Computed values

InCdPSe [R3m, rhombohedral], -3% uniaxial strain along [0001] by PBEsol => strain energy E_s 6.342 meV atom⁻¹, longitudinal stress in uniaxial tension (+) or compression (−) -2.451 GPa
RuIr₃ [Pm-3m, cubic] by PET-OMat-S (machine-learned potential) (remark: without LO-TO splitting) => top zone-centre optical mode 172 cm⁻¹
Pb₃Cd₂S₃Se₂ [Imm2, orthorhombic] by HSE06 => formation energy from the elements -0.50 eV atom⁻¹
Pb₂Mn [I4/mcm, tetragonal] by MS1 => DOS within ~0.2 eV of E_F 0.543 states/eV per atom, largest atomic spin magnetic moment 4.025 Bohr magnetons
Pt₂YLaB₂N₂ [P4mm, tetragonal] by PET-OMat-S (machine-learned potential) => Voigt–Reuss–Hill shear modulus 80.38 GPa, Young's modulus (Voigt–Reuss–Hill average) 209.1 GPa, elastic constant C11 236.2 GPa, elastic constant C12 160.5 GPa, elastic constant C13 107.8 GPa, elastic constant C33 354.3 GPa
Ga₄NP₂As [Cm, monoclinic], +2.4% biaxial strain in the (001) plane by r2SCAN => longest P–neighbour distance in the first coordination sphere 2.420 Å, out-of-plane strain normal to (001) -1.773 %
AlZr₂Mg [I4/mmm, tetragonal] by TM => DOS within ~0.2 eV of E_F 0.947 states/eV per atom, average electron speed at the Fermi level 3.451 10⁵ m/s
NbV₄B₄ [I4/m, tetragonal], on the lattice of V4NbC4 by r2SCAN => lowest zone-center optical phonon frequency (negative if imaginary) 146.6 cm⁻¹